Q: What does GGA-PBEsol give for tetragonal LaFeGa₂Al₄ (space group P4/mmm, tetragonal)?
A: The K0 is 92 GPa.

Task: estimate the r²SCAN result for tetragonal NiPd₃Cu₂ (space group P4/mmm, tetragonal).
Answer: K0 179 GPa

Task: estimate the r²SCAN result for rhombohedral Ca₅Fe₆O₁₄ (space group R-3, rhombohedral).
Answer: K0 94 GPa

Task: estimate the r²SCAN+U result for ZnFeO2 (space group Amm2).
Answer: K0 144 GPa